r2SCAN ΔSCF on r2SCAN+rVV10 geometries predicts that a C atom (in C2H5; bonded to 2 H and C, and to 2 Ru of the surface) of reacted ZnEt2 (split into C2H5Zn (on Ru) and C2H5 (on Ru)) on O(2×2)/Ru(0001) surface with hcp-site O at 1/4 ML coverage (θ = 0.57 nm⁻²) (remark: its lab check passed, but had no case like this; other products may be lower) has a C 1s core-level binding energy relative to E_F (calibrated against one experimental peak) of 283.75 eV.
r2SCAN ΔSCF on r2SCAN+rVV10 geometries predicts that a C atom (bonded to 3 F and C; one of 2 alike) of intact adsorbed hexafluoroacetylacetone (enol) on bare Cu(100) (coverage 0.99 per nm²) (remark: its lab check passed, but had no case like this) has a C 1s core-level binding energy relative to E_F (calibrated against one experimental peak) of 291.42 eV.